DFT results

| Compound | System | Theory | Isotropic ¹⁴N hfcc [MHz] | Dipolar hyperfine coupling T of ¹⁴N (A∥ = A_iso + 2T) [MHz] | Quadrupolar coupling constant C_Q for nitrogen-14 [MHz] | Asymmetry parameter of the electric-field-gradient (EFG) tensor | Spin density integrated over the atom's Voronoi cell [electrons] | l = 0 projected spin population in the atom's PAW sphere [electrons] |
|---|---|---|---|---|---|---|---|---|
| aluminum nitride | Cr(Al) defect, charge +2, spin 1/2, about Cs symmetry, nucleus: N with 1 Cr at 1.80 Å and 3 Al at 1.97 to 1.99 Å, 1.8 Å from the atom with the most spin, mean of 2 alike | HSE06 | -4.65 | 2.61 | -1.00 | 0.67 | -0.024 | -0.002 |